{"formula": "short-circuited Pt(111)/wurtzite Al0.67Sc0.33N(0001)/Pt(111) capacitor", "case": "8 cation planes thick, ordered alloy with zigzag chains of the rarer cation, fcc Pt strained to fit the film, abrupt single-domain model, with W in place of the metal of the electrode's first plane at its top interface, polarized toward the top interface, at the interface that the polarization points toward", "xc": "r2SCAN+rVV10", "remark": "not checked against measurements; an electrode reconstructed", "interfacial Sc–W contact density (Sc in the film, W in the electrode) [per nm²]": 25.3, "minimum d(Sc–W) across the interface (film Sc, electrode W) [Å]": 2.81, "mean contact distance d(Sc_film–W_electrode) [Å]": 3.70, "interfacial Al–W contact density (Al in the film, W in the electrode) [per nm²]": 21.7, "minimum d(Al–W) across the interface (film Al, electrode W) [Å]": 3.01, "mean contact distance d(Al_film–W_electrode) [Å]": 3.06}